First-principles data

Calculations on the reaction ring-C5* → CCCCC* on Ir(111) (ring-C5: a ring of bare carbon atoms) with r2SCAN+rVV10//rev-vdW-DF2 (remark: the same calculation in rev-vdW-DF2 missed its lab check) yield a barrier height from the adsorbed reactant to the transition state of 0.19 eV. With RPBE//rev-vdW-DF2, we obtain for the reaction Ru(CH3)F4* → RuF4* + CH3* on Al-terminated RuAl(100) (remark: further bonds break past the saddle) a barrier height from the adsorbed reactant to the transition state of 2.44 eV. With r2SCAN+rVV10//rev-vdW-DF2, we obtain for the reaction star-C4* → CCC* + C* on Si-terminated C54-TiSi2(111) (star-C4: three bare carbon atoms around a fourth) (remark: the same calculation in rev-vdW-DF2 missed its lab check; the surface itself rearranges) a barrier height from the adsorbed reactant to the transition state of 1.14 eV. Calculations on the decomposition of surface-bound CH3C(CH3)O to surface-bound CH3C(CH2)O and hydrogen adatom on Mo(110) with RPBE//rev-vdW-DF2 yield a barrier height from the adsorbed reactant to the transition state of 0.51 eV and an Ea,app (from the gas-phase reactant) of -0.18 eV.